DFT results

| crystal | system | functional | remark | stable charge with the Fermi level at the VBM of amorphous Si3N4 [e] | stable charge with the Fermi level at the CBM of amorphous Si3N4 [e] |
|---|---|---|---|---|---|
| interstitial N near the interface of SiO2 on Si3N4 | 5.6 Å into the amorphous SiO2 from interface 1, bonded to 1 O + 1 Si at charge 0, bonded to 1 O + 2 Si at charge -1 | r²SCAN | one site in one model; shallow levels aren't counted | 0.00 | -1 |